Simulation summary

At the r2SCAN+rVV10 level, Sr<sub>4</sub>Te<sub>3</sub>S (P2/c, no. 13) shows a volume of 34.5 Å³ per atom. According to r2SCAN meta-GGA, a Ti<sub>3</sub>O<sub>2</sub>(10-10) slab (R-3c, no. 167) (Ti<sub>3</sub>O<sub>2</sub> termination above Ti<sub>3</sub>O<sub>2</sub>) has a work function of 3.46 eV. At the r2SCAN meta-GGA level, the (100) surface of BaCa2(CO3)2F2 (Cmcm) (ending in CaO over 2 O, from the bulk band edges) shows an electron affinity of 0.09 eV. According to r2SCAN with HSE06 band edges, a molybdenum-on-indium antisite in LiInMo<sub>3</sub>O<sub>8</sub> (P3m1, no. 156) (remark: further charges may be stable) has an emission width at 300 K (electron capture at charge +1) of 0.36 eV.